Compound, Space group, Method, Formation energy per atom [eV per atom]
TaMoN, P4/nmm, revTPSS, -0.8
Ac3MnSi5 (actinium manganese silicide), P-62m, r2SCAN, -0.6
CrMn5RhIr5Pd, I4mm, r2SCAN, -0.4
AcMo6S8 (actinium molybdenum sulfide), R-3, r2SCAN, -1.1
Chevrel-phase NdMo6S8, -, r2SCAN, -1.1
RbSn12Te12I, R-3, r2SCAN+rVV10, -0.3
LiCd2AlTe4 (lithium cadmium aluminum telluride), I-42m, r2SCAN+rVV10, -0.7
Lu3YS6 (lutetium yttrium sulfide), Fdd2, r2SCAN, -2.3